Computed values

With PBEsol on HSE06 geometries, we obtain for a complex of Be replacing Al and Y replacing Al in w-AlN (charge 0, spin 1/2, about C1 symmetry, nucleus: Al with 4 N at 1.84 to 1.94 Å, 1.94 Å from the atom with the most spin) a ²⁷Al quadrupolar coupling constant of 6.94 MHz and an atomic spin population (Voronoi partitioning) of 0.002 electrons.